Simulation summary

HSE06 predicts that OsTe₂Cl₁₂ (P1̄, triclinic) has a calculated Eg (direct) of 1.37 eV.